Simulation summary

B3 OZn was studied in r2SCAN+rVV10, where its density equals 5.78 g/cm³, its energy above competing phases equals 9 meV/atom and its cohesive energy equals 3.92 eV/atom. In experiments on OZn (P63mc), the cohesive energy is 3.78 eV per atom (printed per chemical bond, four bonds per atom pair). In experiments on OZn (zincite, P63mc), the density is 5.675 g/cm³ (at STP).